Computed values

At the r²SCAN+D3(BJ) level, Cl substituting for S (next to 3 Sn) in HfSnSSe3 [P3m1] (1 in 6) shows an a of 3.764 Å, a cell length c of 24.64 Å, a mean dopant-site bond length (CN = 3) of 2.788 Å and a relative variation of the volume per atom of 0.819 %.

According to DFT-r2SCAN, Pb on the Sn site (site 3 of 4) in trigonal Sn₄Ge₁₁Si [P3m1] (on 1 of 12 sublattice sites) has an a of 4.157 Å, a cell length c of 27.50 Å, a mean dopant-site bond length (CN = 4) of 2.669 Å and a relative variation of the volume per atom of 0.453 %.

According to DFT-r2SCAN, P on the S site (site 2 of 6) in monoclinic Cd₂HgS₃ [Cm] (on 1 of 18 sublattice sites) has an a of 15.42 Å, a length of lattice vector b of 4.160 Å, a cell length c of 9.929 Å, a mean dopant-site bond length (CN = 4) of 2.483 Å and a relative variation of the volume per atom of -0.055 %.

According to DFT-r2SCAN, Mn on the Al site in 2H-CuAlO₂ [P6₃/mmc] (on 1 of 8 sublattice sites) has an a of 2.867 Å, a cell length c of 11.31 Å, a mean dopant-site bond length (CN = 6) of 1.990 Å and a relative variation of the volume per atom of 1.682 %.

According to DFT-r2SCAN, Ir on the Al site in CuAl₂O₄ spinel (with 25% iridium) has an a of 8.203 Å, a mean dopant-site bond length (CN = 6) of 2.032 Å and a relative variation of the volume per atom of 4.753 %.

According to DFT-r2SCAN, As on the P site (3-fold site) in trigonal Sr₃Ag₂Zn₂P₄ [P3̄m1] (on 1 of 12 sublattice sites) has an a of 4.306 Å, a cell length c of 15.38 Å, a mean dopant-site bond length (CN = 3) of 2.552 Å and a relative variation of the volume per atom of 0.777 %.

According to DFT-r2SCAN, N on the O site in cubic AlNbO₄ [F4̄3m] (on 1 of 16 sublattice sites) has an a of 8.301 Å, a mean dopant-site bond length (CN = 2) of 1.872 Å and a relative variation of the volume per atom of 1.017 %.

According to DFT-r2SCAN, I on the Te site in rhombohedral La₂AsTe [R3m] (on 1 of 13 sublattice sites) has an a of 4.377 Å, a cell length c of 23.33 Å, a mean dopant-site bond length (CN = 6) of 3.419 Å and a relative variation of the volume per atom of 0.109 %.

According to DFT-r2SCAN, S substituting for O (site 1 of 4) in Ba2MgO3 [C2/c] (1 in 12) has an a of 6.238 Å, a length of lattice vector b of 11.35 Å, a cell length c of 12.80 Å, a mean dopant-site bond length (CN = 2) of 2.361 Å and a relative variation of the volume per atom of 6.591 %.

According to DFT-r2SCAN, P on the S site in tetragonal CdZn₃S₂Se₂ [P4̄m2] (on 1 of 8 sublattice sites) has an a of 3.959 Å, a cell length c of 11.49 Å, a mean dopant-site bond length (CN = 4) of 2.406 Å and a relative variation of the volume per atom of -0.044 %.

At the DFT-r2SCAN level, tetragonal HfNi₄Al₃ [P4/mmm] shows an a of 4.169 Å and a cell length c of 5.920 Å.

At the DFT-r2SCAN level, monoclinic V₃WCr [C2/m] shows an a of 15.21 Å, a length of lattice vector b of 2.985 Å, a cell length c of 6.004 Å, a density of 9.665 g/cm^3, an average nearest-neighbor distance ⟨dNN⟩ of 2.553 Å and a ∠(a, c) of the conventional cell of 101.6 degrees.

According to DFT-r2SCAN, In substituting for Mn in theta-MnN [I4/mmm] (1 in 16) has an a of 3.005 Å, a cell length c of 4.206 Å, a mean dopant-site bond length (CN = 6) of 2.218 Å and a relative variation of the volume per atom of 3.204 %.

At the DFT-r2SCAN level, As substituting for Si (site 2 of 3) in Sr2Pd3ZnSi4 [P-4m2] (25% As) shows an a of 4.339 Å, a cell length c of 10.12 Å, a mean dopant-site bond length (CN = 4) of 2.522 Å and a relative variation of the volume per atom of 2.706 %.

According to DFT-r2SCAN, Zr on the Sc site (site 2 of 3) in monoclinic Sc₅GaN₆ [C2/m] (on 1 of 15 sublattice sites) has an a of 5.480 Å, a length of lattice vector b of 9.501 Å, a cell length c of 5.478 Å, a mean dopant-site bond length (CN = 6) of 2.226 Å and a relative variation of the volume per atom of 0.282 %.

At the DFT-r2SCAN level, Cd substituting for Ag in NaAgC2N2 [R-3m] (1 in 4) shows an a of 3.553 Å, a cell length c of 27.50 Å, a mean dopant-site bond length (CN = 2) of 2.054 Å and a relative variation of the volume per atom of -2.999 %.

At the DFT-r2SCAN level, Au on the Cu site (next to 8 Cu and 4 Rh) in triclinic Rh₂Cu₅ [P1̄] (on 1 of 20 sublattice sites) shows an a of 4.488 Å, a length of lattice vector b of 6.169 Å, a cell length c of 6.788 Å, a mean dopant-site bond length (CN = 12) of 2.657 Å and a relative variation of the volume per atom of 1.865 %.

According to DFT-PBEsol, rhombohedral Fe₃AlGe [R3̄m] has an a of 4.983 Å, a cell length c of 17.86 Å, a density of 6.932 g/cm^3, an average nearest-neighbor distance ⟨dNN⟩ of 2.444 Å and a minimum distance between any two atoms of 2.432 Å.

At the r²SCAN+rVV10 level, monoclinic PtPd₃Se₈ [C2/m] shows an a of 9.901 Å, a length of lattice vector b of 7.489 Å and a cell length c of 8.158 Å.

According to DFT-r2SCAN, Ca substituting for Mg (next to 12 Cu, 1 In and 3 Mg) in Mg3Cu8In [P3m1] (1 in 9) has an a of 4.967 Å, a cell length c of 8.072 Å, a mean dopant-site bond length (CN = 16) of 2.986 Å and a relative variation of the volume per atom of 2.010 %.

According to DFT-r2SCAN, hexagonal ScPdSi [P6̄m2] has an a of 4.244 Å, a cell length c of 6.373 Å, a density of 5.996 g/cm^3, an average nearest-neighbor distance ⟨dNN⟩ of 2.594 Å and a minimum distance between any two atoms of 2.468 Å.

At the DFT-r2SCAN level, cubic TiTaMoCo [F4̄3m] shows an a of 6.191 Å, a density of 10.74 g/cm^3, an average nearest-neighbor distance ⟨dNN⟩ of 2.681 Å and a minimum distance between any two atoms of 2.681 Å.

At the DFT-r2SCAN level, monoclinic V₅Pd [C2/m] shows an a of 4.376 Å, a length of lattice vector b of 12.27 Å and a cell length c of 3.001 Å.

According to r²SCAN+D3(BJ), As on the Bi site (site 1 of 3) in monoclinic Bi₃SbSe₃Te₃ [Cm] (on 1 of 12 sublattice sites) has an a of 7.314 Å, a length of lattice vector b of 4.221 Å, a cell length c of 20.30 Å, a mean dopant-site bond length (CN = 6) of 2.993 Å and a relative variation of the volume per atom of -0.910 %.